Formula	Symmetry	System	Method	ρ₀λ product along a (constant mean free path approximation) [×10⁻¹⁶ Ω m²]	(ρ₀λ)_b, constant mean free path [×10⁻¹⁶ Ω m²]	Product of bulk resistivity and electron mean free path for current along c, with constant mean free path [×10⁻¹⁶ Ω m²]	Resistivity-mean free path product ρλ in the constant-λ approximation (from the orientationally averaged conductivity) [×10⁻¹⁶ Ω m²]
CoScB4	#55	r2SCAN structure, axes c < a < b	DFT-PBEsol	18.1	17.8	18.9	18.2